First-principles data

With PBEsol, we obtain for ZnV2O6 (C2) (-2% uniaxial strain along [100]) a theoretical density of 3.828 g/cm³ and a mean nearest-neighbor separation of 1.734 Å. Experimentally, unstrained ZnV2O6 (C2) has a density of 4350 kg/m³. Calculations on Cu5Rh (Amm2) with r2SCAN yield a theoretical density of 9.696 g/cm³, a mean nearest-neighbor separation of 2.516 Å, an a-axis length of 4.210 Å, a lattice parameter b of 2.608 Å, a c-axis lattice parameter of 13.12 Å and a minimum nearest-neighbour distance for Rh of 2.562 Å. Calculations on Hf4CN2 (P1) (P1 order with 75% unlike pairs) with r2SCAN yield a theoretical density of 13.20 g/cm³, a mean nearest-neighbor separation of 2.228 Å, an a-axis length of 6.196 Å, a lattice parameter b of 6.233 Å and a c-axis lattice parameter of 6.407 Å. Calculations on Y2MgO4 (Cmce) with HSE06 yield a theoretical density of 5.187 g/cm³, a mean nearest-neighbor separation of 2.058 Å, an a-axis length of 5.344 Å, a lattice parameter b of 11.53 Å, a c-axis lattice parameter of 5.531 Å and an average of the 8 shortest interatomic distances from the Y site of 2.496 Å.